DFT results

r2SCAN meta-GGA run on tin at the Σ3 (111)[1-10] symmetric tilt grain boundary in fcc iridium, substituting for Ir on the boundary plane, one solute atom per 0.77 nm² (remark: this method missed its lab check) finished: impurity segregation energy with respect to the substitutional position in bulk Ir (negative = attractive) = -0.10 eV
r²SCAN with semicore states run on amorphous Ga-Zn-O with Ga:Zn = 5:1, Ga atom (bonded to 4 O at 1.80 to 1.91 Å), defect-free, melt-quenched sample 6 (remark: such values missed their lab check; a learned potential made the glass) finished: ⁷¹Ga quadrupolar coupling constant C_Q = -10.5 MHz
RPBE//r²SCAN+rVV10 run on initially bare Si(100), with buckled dimers (p(2×2)), after adsorbing 1.7 N per nm², 1.18 nm² cell (remark: a rebuilt layer, which a real surface needn't reach; r2SCAN+rVV10 missed its lab check on level shifts) finished: vacuum-level shift ΔE_vac from the unmodified surface, with the slab-interior potential as reference = -0.09 eV
DD-PBE0 on HSE06 geometries run on cubic GaAs, V_As-Mg_Ga, charge +1, spin 1/2, about C3v symmetry, nucleus: Ga with 4 As at 2.46 to 2.48 Å, 3.82 Å from the atom with the most spin, mean of 6 alike (remark: this charge is never the stable one; not fully relaxed) finished: spin density integrated over the atom's Voronoi cell = 0.008 electrons
r²SCAN+rVV10 run on bare NiO(100), etch step COF2(g) → COF (on 1 Ni and 1 O) + F (on 2 Ni), with the surface's Ni-O parted (COF2 breaking its C-F bond), 1.38 nm² cell (remark: no Hubbard U; the saddle covers only a later part of the step; the saddle covers only part of the step; the saddle may be that of another motion) finished: interatomic F-C distance in the activated complex (bond cleaved by the reaction) = 3.48 angstrom, lower bound on the imaginary frequency of the transition state = 82 1/cm
LC-ωPBE-D3(BJ)/SMD//B3LYP-D4 run on the aqueous cleavage of the Ge-O bond of GeF3-OSi(OH)3 (a cluster model of a silicate of Ge) by HF with H3O⁺, 3 further explicit waters, etchant at 1 mol/L, its parts already together, associative path (remark: this method missed its lab check; the change with temperature is unreliable) finished: log10 of the Eyring rate constant per bond (s⁻¹) at 80 °C and 1 M preassociated etchant = 6.4
DFT (PBEsol) run on substitutional Cu on the Si site at the CoSi2(111)/3C-SiC(111) coincidence interface (both sides Si-terminated), 1 solute per 1.10 nm², 9:13 surface unit cell match, twist angle 13.9°, SiC strain 1.5% and 1.5% (remark: the same calculation in r2SCAN missed its lab check; an idealized interface, with no sites tried inside the SiC) finished: change in Griffith work of interfacial separation per solute atom (Rice-Wang, negative if embrittling), solute on the CoSi2 fracture surface = 0.16 eV
HSE06+D3(BJ)//r²SCAN+rVV10 run on isolated Ta adatom on the bare InP(110) surface (remark: the same calculation in r2SCAN+rVV10 missed its lab check on metal adatoms; the adatom is metastable, as it's lower once it enters or rearranges the surface; it lies within the top layers, so is no ordinary adatom) finished: E_ads (vs. isolated atom, negative = bound) = -5.388 eV
ωB97M-V/SMD//B3LYP-D4 run on the first transition state in the aqueous cleavage of the Ge-Si bond of Ge(OH)F2-SiH3 (a cluster model of SiGe) by HF, 3 further explicit waters, etchant at 1 mol/L, associative path; at this point: Ge-F forms and H transfer finished: Ge–Si(leaving group) Wiberg bond index = 0.90, partial charge on the central Ge from IAO population analysis = 1.41 e, q_IAO(leaving Si) = 0.48 e, bond order (Wiberg) of the nascent Ge–F bond = 0.14
DD-PBE0 on HSE06 geometries run on 4H-SiC, Ga_Si-B_C, 4H polytype, charge -1, spin 1/2, on the hexagonal site of Si and the quasi-cubic site of C, about Cs symmetry, nucleus: C with 3 Si at 1.85 to 1.86 Å and 1 Ga at 1.98 Å, 3.28 Å from the atom with the most spin, mean of 2 alike finished: ¹³C Fermi contact term a = 9.01 MHz, anisotropic ¹³C HFC A_aniso (A∥ = A_iso + 2A_aniso) = 5.93 MHz, spin density integrated over the atom's Voronoi cell = 0.054 electrons
LAK on r²SCAN geometries run on amorphous In-Zn oxide (In:Zn = 1:1), In atom (bonded to 6 O; 3.68 Å from the defect) at an O vacancy (charge +2; the missing O was bonded to 2 In and 2 Zn; nearest metals Zn at 2.1 Å, In at 2.3 Å, Zn at 2.5 Å, In at 3.0 Å and In at 3.6 Å) (remark: such values missed their lab check, which had only other elements; a learned potential made the glass; includes a lasting rearrangement of the glass) finished: ¹¹⁵In quadrupolar coupling constant C_Q = -55 MHz
RPBE run on Si at the Σ13 (510)[001] symmetric tilt grain boundary in fcc Al, 0.82 solute atoms per nm² (remark: the same calculation in r2SCAN missed its lab check) finished: ΔE_seg of the lowest-energy segregation site vs. the most stable bulk Al site (negative = favourable) = -0.34 eV
harmonic transition-state theory on RPBE//rev-vdW-DF2 run on cleavage of W(CH3)6* into W(CH2)(CH3)5* + H* on a tetragonal WSi2(112) slab terminated by Si and pre-covered by 4.8 CH3 per nm², A = 1.24 nm² (remark: a lower path, on which other bonds change too, may exist; may be too fast, as any rise to the separated fragments isn't counted; the reactant is unbound in this method, so this means little) finished: log10 k_fwd (s⁻¹) at 200 °C = -16.9, log10 k_fwd (s⁻¹) at 300 °C = -11.7, log10 k_fwd (s⁻¹) at 400 °C = -8.0
PBEsol ΔSCF on r²SCAN+rVV10 geometries run on Si0.5Ge0.5(100) with all dimers as OH–Si–Ge–H, alternating in orientation along the row, N atom (in C8H26N4Sn; bonded to 2 C and Sn; accepting an H bond from O) of reacted Sn(NMe2)4 (turned into C8H26N4Sn (with H2 from the slab, on Ge)), areal coverage of 0.82 per square nanometer (remark: not checked against measurements; one random arrangement of the alloy; other products may be lower) finished: N 1s core-electron binding energy shift (ΔCEBE) relative to N attached to 2 C and one Sn in gaseous Sn(N(CH3)2)4 = -0.50 eV
optB86b-vdW on r²SCAN geometries run on RuTi in Pm-3m, vacancy-assisted lithium migration, on the Ru sublattice, in a pair with one Ru vacancy (remark: not checked against measurements; an upper bound; activation energies built on it missed their lab check) finished: barrier to long-range 3D migration = 4.03 eV, energy of the highest solute–vacancy exchange transition state above the lowest-energy solute–vacancy pair = 2.54 eV
ωB97M-V/SMD//B3LYP-D4 run on the aqueous cleavage of the Si-O bond of Si(OSi(OH)3)2(OH)-OSi(OH)3 (a cluster model of SiO2) by water (helped by H3PO4), 3 further explicit waters, etchant at 1 mol/L, associative path (remark: this method missed its lab check; the change with temperature is unreliable) finished: Gibbs free energy barrier at 80 °C (largest rise from the reactants or any preceding minimum) = 94.8 kJ mol⁻¹, log₁₀(k_TST/s⁻¹) per bond (80 °C, [etchant] = 1 M) = -1.2, Gibbs free energy barrier at 160 °C (largest rise from the reactants or any preceding minimum) = 115.6 kJ mol⁻¹, log₁₀(k_TST/s⁻¹) per bond (160 °C, [etchant] = 1 M) = -1.0
ωB97M-V//ωB97X-D3(BJ) run on O + Hf(CH3O)4 → OH + Hf(CH3O)3(HCHO) (abstraction, gas phase) finished: ratio of the Eckart tunneling-corrected to the uncorrected rate constant for the highest TS at 100 °C = 1, ratio of the Eckart tunneling-corrected to the uncorrected rate constant for the highest TS at 200 °C = 1, ratio of the Eckart tunneling-corrected to the uncorrected rate constant for the highest TS at 300 °C = 1, ratio of the Eckart tunneling-corrected to the uncorrected rate constant for the highest TS at 400 °C = 1
DFT (PBEsol) run on hydroxyl-terminated monoclinic HfO2(-111) with 2.3 terminal and 2.3 bridged OH per nm², band of the Hf-O stretch of O bonded to three Hf and Si (one mode per cell) at the reacting site after the step O-H* + Si(nPr)Cl3 → O-Si(nPr)Cl2* + HCl, simulation cell of 1.3 nm² (remark: the product may have lower forms) finished: mean length of the bonds involved in the stretch = 2.322 angstrom
RPBE on rescaled r²SCAN geometries run on W in Pm-3n, point defect He_i, helium pressure of 1 bar, provided no compound is formed (remark: not checked against measurements) finished: log10 of the equilibrium concentration of dissolved He in atoms per host atom at 100 °C = -84.7, log10 of the equilibrium concentration of dissolved He in atoms per host atom at 400 °C = -49.4, log10 of the equilibrium concentration of dissolved He in atoms per host atom at 800 °C = -33.0
r²SCAN+rVV10 run on Pca2_1 ZrO2 (101) slab in vacuum (4 cation layers), polarization along c, per 37 Å² cell: 3 H2O on each side, 1 H⁺ removed from the positive side and added to the negative side (remark: not checked against measurements; the bare film is only metastable) finished: E_ads(H2O) per cell vs. the bare slab (negative = favourable) = -9.626 eV
PBEsol with a finer k-mesh on r²SCAN+rVV10 geometries run on ferroelectric o-phase (Pca21) ZrO2 (001) layer between two grounded W (110) contacts, 8 cation planes thick, bcc W strained to fit the film, abrupt single-domain model, polarization counted from cubic fluorite, with 1/2 O added and 1/2 H added for each outermost cation at its top interface, polarized away from the top interface (remark: the same calculation in HSE06 missed its lab check) finished: electron barrier height for polarization directed away from the interface = 1.17 eV, electron Schottky barrier height with polarization pointing toward the interface = 1.63 eV, Φ_p (P pointing away from the interface) = 2.67 eV, hole injection barrier at the electrode to which the polarization points = 2.21 eV
BEEF-vdW on rev-vdW-DF2 geometries run on hydroxylated wurtzite ZnO(0001), with 5.6 bridging OH per nm², ordered monolayer of the aminosilane C16H37NSi (O-H* + R-SiMe2(NMe2) → O-SiMe2R* + HNMe2, R = dodecyl) (remark: not checked against measurements; the polar slab has an unscreened field; a small difference, which magnifies errors) finished: ΔE_rxn per additional molecule for a coverage change from 2.22 to 2.77 nm⁻² (exothermic if negative) = -1.6 eV
harmonic transition-state theory on optB88-vdW//rev-vdW-DF2 run on reaction Zr(CH3)Br3* + H* → ZrBr3* + CH4* on Al-terminated D023-ZrAl3(110) (remark: the same calculation in rev-vdW-DF2 missed its lab check on barriers) finished: log10 of the forward rate constant in site⁻¹ s⁻¹ at 200 °C and unit coverages = 2.6, log10 of the forward rate constant in site⁻¹ s⁻¹ at 300 °C and unit coverages = 4.5, log10 of the forward rate constant in site⁻¹ s⁻¹ at 400 °C and unit coverages = 5.8, base-10 logarithm of the per-site reverse rate constant in s⁻¹ at 300 °C and unit coverages = 4.5
DFT (PBEsol) run on InGaZnO4 (amorphous, surface OH: 6.9 nm⁻²), band of the bend of OH bonded to two Zn (mixed with the bend of OH bonded to Ga; the higher in wavenumber of 2 such; one mode per cell) at the reacting site before the step O-H* + O-AlMe2* → (O)2AlMe* + CH4 (earlier: AlMe3 monomer binds at O-H and loses Me as CH4), simulation cell of 1.2 nm² (remark: not checked against measurements; one small patch, and a learned potential made the glass) finished: absolute IR intensity A per cell (E-field perpendicular to the surface) = 0.0 km/mol